Calculated properties

Compound; Space group; Case; Theory; Result
monoclinic hafnium dioxide; -; yttrium–tin defect pair (Y_Hf–Sn_Hf), 0 charge state, S = 1/2, symmetry close to C1; PBEsol on HSE06 geometries; "total spin population on the Hf atoms -0.02 electrons; total spin population on the O atoms 1.01 electrons; total spin population on the Sn atoms 0.00 electrons; total spin population on the Y atoms 0.01 electrons"
HfZrO4; Pc; Mn on Hf's site, polar orthorhombic phase, Hf and Zr in alternate (001) planes, charge -2, spin 5/2, about C1 symmetry; HSE06 hybrid DFT; "total spin population on the Hf atoms 0.01 electrons; total spin population on the Mn atoms 4.67 electrons; total spin population on the O atoms 0.29 electrons; total spin population on the Zr atoms 0.03 electrons"